{"compound": "Si(100)-(2×1) with every dimer capped by one OH and one H, the OH groups aligned on one side of the row", "system": "surface O atom (bonded to Si, and to Zr of the adsorbate; level with the adsorbate-free surface's top heavy atom) beside reacted Zr(NMe2)4 (turned into C8H25N4Zr (with H from the slab, on O)), coverage = 0.85/nm2", "method": "PBEsol ΔSCF on r2SCAN+rVV10 geometries", "remark": "its lab check passed, but had no case like this; other products may be lower", "O 1s XPS peak position on a binding-energy scale zeroed at the adsorbate-free surface's vacuum level and calibrated with one measured line [eV]": 534.96}
{"compound": "dried amorphous SiO2 substrate with exposed, strained silicon sites and 1.4 × 10¹⁴ free OH groups per cm²", "system": "surface O atom (bonded to Si, and to Al of the adsorbate; 1.7 Å below the adsorbate-free surface's top heavy atom) beside reacted AlCl3 (split into AlCl2 (on O) and Cl (on Si)), coverage = 0.69/nm2", "method": "r2SCAN ΔSCF on r2SCAN+rVV10 geometries", "remark": "its lab check passed, but had no case like this; one small patch, and a learned potential made the glass; the surface is metastable, as it has a lower form; other products may be lower", "O 1s XPS peak position on a binding-energy scale zeroed at the adsorbate-free surface's vacuum level and calibrated with one measured line [eV]": 537.07, "O 1s binding energy shift relative to the substrate peak [eV]": -1.10, "initial-state contribution to the substrate-referenced oxygen 1s binding-energy shift [eV]": -0.82, "screening component of the substrate-referenced oxygen 1s binding-energy shift [eV]": -0.28}
{"compound": "MIM structure with a monoclinic ZrO2(010) dielectric, TiN(001) electrodes and 5.5 × 10¹⁴ cm⁻² of excess O", "system": "O atom (bonded to 1 Ti at 1.85 Å and 2 Zr at 2.11 to 2.29 Å; 1.1 Å from the defect's centre; 2.0 Å into the monoclinic ZrO2(010) from the electrode's outer plane) at an O vacancy (2.0 Å into the monoclinic ZrO2(010) from the electrode's outer plane) in a stack", "method": "LAK ΔSCF on r2SCAN geometries", "remark": "atoms' shifts narrowly missed their lab check; one small model of the interface; includes a wider rearrangement of the stack; atoms move off their sites; the defect has rebonded away from its first site; the oxide's binding energies are probably too high", "binding energy of the oxygen 1s core level from the Fermi energy, calibrated using one experimental line [eV]": 530.06}
{"compound": "fluorinated m-HfO2(001) with 7.6 bridging F/nm²", "system": "surface O atom (bonded to H and 2 Hf; 0.1 Å below the adsorbate-free surface's top heavy atom) beside reacted HF (split into F (on Hf) and H (on O)), coverage = 0.95/nm2", "method": "PBEsol ΔSCF on r2SCAN+rVV10 geometries", "remark": "its lab check passed, but had no case like this; one of several forms of this termination; the surface is metastable, as it has a lower form; other products may be lower", "O 1s XPS peak position on a binding-energy scale zeroed at the adsorbate-free surface's vacuum level and calibrated with one measured line [eV]": 538.09, "O 1s binding energy shift relative to the substrate peak [eV]": 1.57}
{"compound": "clean Mo(110)", "system": "O atom (bonded to C, and to 2 Mo of the surface; one of 2 alike) of intact adsorbed tricarbonyl(1,3-cyclohexadiene)ruthenium, coverage = 0.89/nm2", "method": "PBEsol ΔSCF on r2SCAN+rVV10 geometries", "remark": "its lab check passed, but had no case like this", "binding energy E_b of the oxygen 1s level with respect to the Fermi energy after calibration to one experimental line [eV]": 531.55}
{"compound": "(0001) face of GaN with three quarters of its outermost gallium atoms bound to OH and the remainder to H2O", "system": "surface O atom (bonded to H and Ga, and to Mo of the adsorbate; 0.1 Å below the adsorbate-free surface's top heavy atom; one of 2 alike) beside the adsorbed product of the step O-H* + MoO2Cl2 → O-MoO2Cl* + HCl, coverage = 0.95/nm2", "method": "r2SCAN ΔSCF on r2SCAN+rVV10 geometries", "remark": "its lab check passed, but had no case like this; the slab has an unscreened polarization field; the surface is metastable, as it has a lower form; the slab's own field lowers the top's lines by roughly 0.2 eV against the substrate's; the product may have lower forms", "O 1s XPS peak position on a binding-energy scale zeroed at the adsorbate-free surface's vacuum level and calibrated with one measured line [eV]": 536.41}
{"compound": "hydroxyl-covered (0001) face of alpha-Al2O3 bearing 15.3 bridged OH groups per square nanometre", "system": "surface O atom (bonded to H and 2 Al, and to Mo of the adsorbate; donating 2 H bonds to O; level with the adsorbate-free surface's top heavy atom; one of 2 alike) beside the adsorbed product of the step O-H* + MoOCl4 → O-MoOCl3* + HCl, coverage = 0.73/nm2", "method": "PBEsol ΔSCF on r2SCAN+rVV10 geometries", "remark": "its lab check passed, but had no case like this; the product may have lower forms", "O 1s XPS peak position on a binding-energy scale zeroed at the adsorbate-free surface's vacuum level and calibrated with one measured line [eV]": 535.94, "O 1s binding energy shift relative to the substrate peak [eV]": 1.60}
{"compound": "O-precovered Ru(0001) (0.25 ML, hcp sites, 2×2)", "system": "surface O atom (bonded to Ru, and to Ti of the adsorbate; 0.8 Å above the adsorbate-free surface's top heavy atom) beside intact adsorbed TiCl4, coverage = 0.99/nm2", "method": "RPBE ΔSCF on r2SCAN+rVV10 geometries", "remark": "its lab check passed, but had no case like this; partly dissociated, with a bond stretched by over 18%; at best metastable, as a reacted form is lower; a bond of the surface opens", "binding energy E_b of the oxygen 1s level with respect to the Fermi energy after calibration to one experimental line [eV]": 529.74}